{"compound": "4H-SiC", "space_group": "P63mc", "system": "B on Si's site next to a vacancy of C, 4H polytype, charge 0, Cs symmetry", "method": "PBEsol at r2SCAN's lattice", "mean distance from B to 3 C neighbours (for the defect's B) [Å]": 1.632}
{"compound": "diamond (C)", "system": "B_C–B_C center, D3d-symmetric defect, q = 0", "method": "HSE06 at r2SCAN's lattice", "mean distance from B to 3 C neighbours (for the other of the defect's two B) [Å]": 1.532, "mean distance from B to 3 C neighbours (for one of the defect's two B) [Å]": 1.532}